Calculated properties

1. HfO₂(1̄11) (monoclinic, chlorinated surface, 9.2 Cl/nm²), reaction Hf(OCH3)2* + 2 Cl* → Hf vacancy + HfCl2(OCH3)2(g) at a top Hf atom (originally bonded to 4 O and 3 Cl), 1.31 nm^2 surface supercell: ωB97M-V//r²SCAN+rVV10 (remark: not checked against measurements; includes the strain of a crowded layer; may include a rearrangement of the surface) etch product desorption energy 3.02 eV
2. α-AlF₃(011̄2), five-coordinated site, reaction Al(hfac)3* → Al vacancy + Al(hfac)3(g) at a top Al atom (originally bonded to 5 F), 1.92 nm^2 surface supercell: ωB97M-V//r²SCAN+rVV10 (remark: not checked against measurements; a state may be metastable) etch product desorption energy 3.27 eV
3. fluorinated α-Al₂O₃(0001) with 10.2 F/nm², reaction AlH* + 2 F* → Al vacancy + AlHF2(g) at a top Al atom (originally bonded to 3 F and 3 O), restructured surface, 1.37 nm² supercell: HSE06-D3(BJ)//r²SCAN+rVV10 (remark: not checked against measurements; a state may be metastable; the starting site has a lower form; the surface has many rebuilt forms, and lower ones may exist) etch product desorption energy 4.34 eV